Task: estimate the binary-encounter-Bethe (BEB) theory on G0W0 levels//ωB97X-D3(BJ) result for gaseous SnCl3(NEt2) (name: trichloro(diethylamido)tin) (remark: not checked against measurements).
Answer: total electron-impact ionization cross section at 10 eV 0.113 Å², total electron-impact ionization cross section at 12 eV 0.473 Å², total electron-impact ionization cross section at 15 eV 3.47 Å², total electron-impact ionization cross section at 20 eV 9.92 Å², total electron-impact ionization cross section at 30 eV 19.0 Å² and total electron-impact ionization cross section at 50 eV 26.1 Å²

Task: estimate the binary-encounter-Bethe (BEB) theory on G0W0 levels//ωB97X-D3(BJ) result for gaseous Mg(SiH3)Cl (name: chloro(silyl)magnesium) (remark: not checked against measurements).
Answer: total electron-impact ionization cross section at 10 eV 0.0511 Å², total electron-impact ionization cross section at 12 eV 0.648 Å², total electron-impact ionization cross section at 15 eV 2.77 Å², total electron-impact ionization cross section at 20 eV 5.85 Å², total electron-impact ionization cross section at 30 eV 9.42 Å² and total electron-impact ionization cross section at 50 eV 11.4 Å²

Q: What does binary-encounter-Bethe (BEB) theory on G0W0 levels//ωB97X-D3(BJ) give for gaseous Zn(OiPr)2 (name: diisopropoxozinc) (remark: not checked against measurements)?
A: The total electron-impact ionization cross section at 10 eV is 0.0339 Å², the total electron-impact ionization cross section at 12 eV is 0.653 Å², the total electron-impact ionization cross section at 15 eV is 2.54 Å², the total electron-impact ionization cross section at 20 eV is 7.33 Å², the total electron-impact ionization cross section at 30 eV is 14.6 Å² and the total electron-impact ionization cross section at 50 eV is 21.2 Å².

Q: What does binary-encounter-Bethe (BEB) theory on Hartree-Fock orbitals with an ωB97M-V threshold give for gaseous Rh(thd)(CO)2 (name: dicarbonyl(2,2,6,6-tetramethyl-3,5-heptanedionato)rhodium) (remark: not checked against measurements)?
A: The total electron-impact ionization cross section at 10 eV is 0.387 Å².

Task: estimate the binary-encounter-Bethe (BEB) theory on G0W0 levels//ωB97X-D3(BJ) result for gaseous MoH2F2 (name: difluorodihydridomolybdenum) (remark: not checked against measurements; a ground state's spin is unsure).
Answer: total electron-impact ionization cross section at 10 eV 0.0201 Å², total electron-impact ionization cross section at 12 eV 0.186 Å², total electron-impact ionization cross section at 15 eV 0.850 Å², total electron-impact ionization cross section at 20 eV 2.55 Å², total electron-impact ionization cross section at 30 eV 5.05 Å² and total electron-impact ionization cross section at 50 eV 7.20 Å²

Q: What does binary-encounter-Bethe (BEB) theory on G0W0 levels//ωB97X-D3(BJ) give for gaseous BeS (name: beryllium monosulfide) (remark: not checked against measurements)?
A: The total electron-impact ionization cross section at 10 eV is 0.390 Å², the total electron-impact ionization cross section at 12 eV is 1.46 Å², the total electron-impact ionization cross section at 15 eV is 3.03 Å², the total electron-impact ionization cross section at 20 eV is 4.80 Å², the total electron-impact ionization cross section at 30 eV is 6.72 Å² and the total electron-impact ionization cross section at 50 eV is 7.52 Å².

Task: estimate the binary-encounter-Bethe (BEB) theory on G0W0 levels//ωB97X-D3(BJ) result for gaseous AlMe2(SiMe3) (name: dimethyl(trimethylsilyl)aluminium) (remark: not checked against measurements).
Answer: total electron-impact ionization cross section at 10 eV 0.345 Å², total electron-impact ionization cross section at 12 eV 1.41 Å², total electron-impact ionization cross section at 15 eV 4.12 Å², total electron-impact ionization cross section at 20 eV 10.1 Å², total electron-impact ionization cross section at 30 eV 17.8 Å² and total electron-impact ionization cross section at 50 eV 23.2 Å²

Task: estimate the binary-encounter-Bethe (BEB) theory on G0W0 levels//ωB97X-D3(BJ) result for gaseous SiMe2(NMe2)2 (name: bis(dimethylamino)dimethylsilane) (remark: not checked against measurements).
Answer: total electron-impact ionization cross section at 10 eV 0.577 Å², total electron-impact ionization cross section at 12 eV 1.39 Å², total electron-impact ionization cross section at 15 eV 3.90 Å², total electron-impact ionization cross section at 20 eV 10.1 Å², total electron-impact ionization cross section at 30 eV 19.0 Å² and total electron-impact ionization cross section at 50 eV 26.0 Å²